compound	symmetry	system	theory	d_min(S–Ca), q = 0 [Å]	S displacement from the ideal lattice site, charge state 0 [Å]	d_min(S–Ca), q = -1 [Å]	S displacement from the ideal lattice site, charge state -1 [Å]
CaF₂	#225	F-site S (SF)	DD-RSH-CAM	2.61	0.01	2.52	0.00